DFT results

formula & functional & shortest iridium-iridium bond from adsorbate to surface [Å] & smallest bond length between C of the adsorbate and Ir of the surface [Å] & longest C-C bond length in the adsorbate [Å] & d$_{max}$(Ir-C) within the adsorbate [Å] \\
\hline
Ir(cyclo[CCH2CH2CHCHCH2CH2CH])Cp adsorbed on Ir(111) & rev-vdW-DF2 & 2.55 & 2.03 & 1.55 & 2.23 \\